amorphous Hf₂Si₂O₅N₂ network, reaction Si-O + HBr → Si-Br + H-O of one molecule with one Si-O bond, at one 1.61 Å bond picked for a low transition state, with the attacked Si bonded to 3 O and 1 N, and the leaving O to 2 Si at an angle of 176° to the bond / r2SCAN on r2SCAN+rVV10 geometries (remark: barely checked against measurements; a learned potential made the glass; probably about 0.2 eV too low, to judge by coupled cluster on molecules; the search is unsure in glasses with a metal; the attacked bond doesn't fully break) / energy of the activated complex relative to the free gas and the bare glass 1.59 eV
(NH₂ + H)/Si(100)-(2×1) at one pair per dimer with all NH₂ along the same edge of the row, reaction N-H* + Si2Cl6 → N-Si(SiCl3)Cl2* + HCl (first ligand exchange; SiCl3 = trichlorosilyl), 1.18 nm² cell / HSE06-D3(BJ)//r2SCAN+rVV10 (remark: r2SCAN+rVV10 missed its lab check on barriers) / transition-state energy relative to the separated reactants -0.50 eV / reverse barrier from the adsorbed products 0.74 eV
low-density non-crystalline SiO₂, reaction Si-O + HCl → Si-Cl + H-O of one molecule with one Si-O bond, at one 1.62 Å bond picked for a low transition state, with the attacked Si bonded to 4 O, and the leaving O to 2 Si at an angle of 129° to the bond / rev-vdW-DF2 on r2SCAN+rVV10 geometries (remark: barely checked against measurements; the glass is a bond-switching model; probably about 0.2 eV too low, to judge by coupled cluster on molecules; the attacked bond doesn't fully break) / energy of the activated complex relative to the free gas and the bare glass 0.57 eV / activation energy E_a from the lowest-energy pre-reaction state at the bond 0.90 eV
hydrogenated a-SiC containing 42 atom % H (Si₄₀C₄₄H₆₀ supercell), reaction Si-CH3 + H2S → Si-SH + CH4 of one molecule with one Si-CH3 bond, at one 1.87 Å bond picked for a low transition state, with the attacked Si bonded to 1 H and 3 C, and the leaving C to 3 H and 1 Si at angles of 107°, 112° and 114° to the bond / r2SCAN on r2SCAN+rVV10 geometries (remark: barely checked against measurements; the glass is a bond-switching model; probably about 0.2 eV too low, to judge by coupled cluster on molecules) / energy of the activated complex relative to the free gas and the bare glass 2.23 eV / activation energy E_a from the lowest-energy pre-reaction state at the bond 1.94 eV
SiOₓ glass (x = 1.75, simulated as Si₄₀O₇₀), reaction Si-O + H2 → Si-H + H-O of one molecule with one Si-O bond, at one 1.65 Å bond picked for a low transition state, with the attacked Si bonded to 2 O and 2 Si, and the leaving O to 2 Si at an angle of 146° to the bond / PBE0-D3(BJ) on r2SCAN+rVV10 geometries (remark: barely checked against measurements; the glass is a bond-switching model; probably about 0.2 eV too low, to judge by coupled cluster on molecules) / energy of the activated complex relative to the free gas and the bare glass 1.75 eV / activation energy E_a from the lowest-energy pre-reaction state at the bond 1.86 eV
amorphous HfSiO₄ network, reaction Si-O + CH3OH → Si-OCH3 + H-O of one molecule with one Si-O bond, lowest found in a search over such bonds / r2SCAN on r2SCAN+rVV10 geometries (remark: barely checked against measurements; a learned potential made the glass; probably about 0.2 eV too low, to judge by coupled cluster on molecules; the search is unsure in glasses with a metal; the molecule may have easier ways to react; the attacked bond doesn't fully break) / energy of the activated complex relative to the free gas and the bare glass 0.75 eV
β-Si₃N₄(101̄0) with NH₂ and NH coverages of 4.5 and 4.5 nm⁻², etch step (*N)3Si(NH2) + HCl(g) → (*N)2SiCl(NH2) + *NH (HCl breaking the Si-N back bond), 1.32 nm² cell / HSE06-D3(BJ)//r2SCAN+rVV10 (remark: r2SCAN+rVV10 missed its lab check on barriers; a higher saddle may lie on the way; the saddle covers only a later part of the step) / transition-state energy relative to the separated reactants 0.75 eV
amorphous ZnSnO₃ network, reaction Zn-O + H2 → Zn-H + H-O of one molecule with one Zn-O bond, at one 2 Å bond picked for a low transition state, with the attacked Zn bonded to 4 O, and the leaving O to 1 Zn and 2 Sn at angles of 102° and 117° to the bond / rev-vdW-DF2 on r2SCAN+rVV10 geometries (remark: barely checked against measurements; a learned potential made the glass; other bonds change too; probably about 0.2 eV too low, to judge by coupled cluster on molecules; the search is unsure in glasses with a metal; reducing the cations instead may be far more favourable) / energy of the activated complex relative to the free gas and the bare glass 0.98 eV / activation energy E_a from the lowest-energy pre-reaction state at the bond 0.24 eV
Br-terminated Ge(100)-(2×1), one Br per dimer atom, etch step (*Ge)2(*GeBr)GeBr + F(g) → (*Ge)2GeBrF + *GeBr• (F• breaking the Ge-Ge dimer bond), 1.28 nm² cell / HSE06-D3(BJ)//r2SCAN+rVV10 with a ωB97M-V cluster correction (remark: r2SCAN+rVV10 missed its lab check on barriers; a barrierless path may exist; any barrier to the etchant's arrival is left out; its electronic state is in doubt; semilocal DFT tends to lower or remove radicals' barriers; the saddle covers only a later part of the step) / transition-state energy relative to the separated reactants -2.34 eV
amorphous Al₃O₃N network, reaction Al-O + H2 → Al-H + H-O of one molecule with one Al-O bond, mean over 2 typical bonds / rev-vdW-DF2 on r2SCAN+rVV10 geometries (remark: barely checked against measurements; a learned potential made the glass; probably about 0.2 eV too low, to judge by coupled cluster on molecules; the search is unsure in glasses with a metal; the molecule may have easier ways to react; at some sites the attacked bond doesn't fully break) / energy of the activated complex relative to the free gas and the bare glass 2.52 eV
Si₃₀C₁₀O₅₅H₃₀ supercell representing OSG (SiCOH) with 1 terminal methyl per 3 Si, reaction Si-O + HBr → Si-Br + H-O of one molecule with one Si-O bond, at one 1.62 Å bond picked for a low transition state, with the attacked Si bonded to 4 O, and the leaving O to 2 Si at an angle of 122° to the bond / r2SCAN+rVV10 (remark: barely checked against measurements; the glass is a bond-switching model; probably about 0.2 eV too low, to judge by coupled cluster on molecules; the attacked bond doesn't fully break) / energy of the activated complex relative to the free gas and the bare glass 0.66 eV / activation energy E_a from the lowest-energy pre-reaction state at the bond 1.10 eV
amorphous As₂Se₃ network, reaction Se-Se + HCl → Se-Cl + H-Se of one molecule with one Se-Se bond, at one 2.33 Å bond picked as typical, with the attacked Se bonded to 1 Se and 1 As, and the leaving Se to 1 Se and 1 As at an angle of 108° to the bond / rev-vdW-DF2 on r2SCAN+rVV10 geometries (remark: barely checked against measurements; a learned potential made the glass; probably about 0.2 eV too low, to judge by coupled cluster on molecules; the highest of 2 saddles; a higher saddle may lie on the way) / energy of the activated complex relative to the free gas and the bare glass 0.74 eV / activation energy E_a from the lowest-energy pre-reaction state at the bond 1.06 eV
amorphous InGaZnO₄ network, reaction Zn-O + H2 → Zn-H + H-O of one molecule with one Zn-O bond, mean over 3 typical bonds / rev-vdW-DF2 on r2SCAN+rVV10 geometries (remark: barely checked against measurements; a learned potential made the glass; probably about 0.2 eV too low, to judge by coupled cluster on molecules; the search is unsure in glasses with a metal; reducing the cations instead may be far more favourable) / energy of the activated complex relative to the free gas and the bare glass 1.60 eV
amorphous WO₃ network, reaction W-O + H2O → W-OH + H-O of one molecule with one W-O bond, at one 1.69 Å bond picked as typical, with the attacked W bonded to 5 O, and the leaving O to 1 W / PBE0-D3(BJ) on r2SCAN+rVV10 geometries (remark: barely checked against measurements; a learned potential made the glass; its cells are open ones, with large voids; probably about 0.2 eV too low, to judge by coupled cluster on molecules; the search is unsure in glasses with a metal; the attacked bond doesn't fully break) / energy of the activated complex relative to the free gas and the bare glass 0.62 eV / activation energy E_a from the lowest-energy pre-reaction state at the bond 1.17 eV
hydrogenated amorphous carbon (a-C:H) with 36% H (modelled as C96H54), reaction C=C + NH3 → C(NH2)-CH of one molecule with one C=C bond, mean over 3 typical bonds / r2SCAN+rVV10 (remark: barely checked against measurements; the glass is a bond-switching model; probably about 0.2 eV too low, to judge by coupled cluster on molecules) / energy of the activated complex relative to the free gas and the bare glass 3.22 eV / activation energy E_a from the lowest-energy pre-reaction state at the bond 3.33 eV
amorphous SiOCN with 11% H (modelled as Si40O40N18C10H14), reaction Si-O + CH3OH → Si-OCH3 + H-O of one molecule with one Si-O bond, lowest found in a search over such bonds / r2SCAN on r2SCAN+rVV10 geometries (remark: barely checked against measurements; the glass is a bond-switching model; probably about 0.2 eV too low, to judge by coupled cluster on molecules) / energy of the activated complex relative to the free gas and the bare glass 0.39 eV